| compound | symmetry | system | method | remark | isotropic part of the ²⁹Si hyperfine tensor [MHz] | silicon-29 dipolar hyperfine coupling constant (A∥ − A$_{iso}$)/2 [MHz] |
|---|---|---|---|---|---|---|
| diamond cubic Si | - | Li$_\text{i}$–Vac$_\text{Si}$ pair, charge +1, spin 1, about Cs symmetry, nucleus: Si with 4 Si at 2.35 to 2.36 Å, 3.65 Å from the atom with the most spin, mean of 2 alike | r2SCAN on HSE06 geometries | the isotropic part lacks core polarization | -9.54 | -2.27 |
| Si2N2O | Cmc21 | vacancy of Si, charge +1, spin 1/2, about C1 symmetry, nucleus: Si with 1 O at 1.62 Å and 3 N at 1.71 to 1.74 Å, 3.49 Å from the atom with the most spin | DD-PBE0 on HSE06 geometries | the state is in doubt; the isotropic part lacks core polarization | 6.74 | -0.31 |
| alpha-quartz SiO2 | P3221 | N on O's site next to Sn on Si's site, charge 0, spin 1/2, about C1 symmetry, nucleus: Si with 3 O at 1.60 to 1.62 Å and 1 N at 1.71 Å, 1.71 Å from the atom with the most spin | DFT-HSE06 | the isotropic part lacks core polarization | 37.8 | 0.74 |
| 4H-SiC | P6$_3$mc | O$_\text{i}$–C$_\text{i}$ pair, 4H polytype, charge +1, spin 1/2, about Cs symmetry, nucleus: Si with 3 C at 1.72 to 1.79 Å and 1 O at 1.74 Å, 1.72 Å from the atom with the most spin | r2SCAN on HSE06 geometries | the isotropic part lacks core polarization | 34.8 | 1.16 |
| beta-Si$_3$N$_4$ | - | P$_\text{Si}$–P$_\text{Si}$ pair, charge +1, spin 1/2, about C1 symmetry, nucleus: Si with 4 N at 1.72 to 1.73 Å, 2.89 Å from the atom with the most spin | r2SCAN on HSE06 geometries | this charge is never the stable one; the isotropic part lacks core polarization | -78.4 | -5.16 |
| zinc-blende SiGe | F-43m | P on Ge's site next to a vacancy of Si, an ordered alloy, charge -1, spin 1, about C3v symmetry, nucleus: Si with 4 Ge at 2.40 to 2.41 Å, 6.23 Å from the atom with the most spin, mean of 6 alike | r2SCAN on HSE06 geometries | the ground state is unsure; the isotropic part lacks core polarization | -6.59 | -1.18 |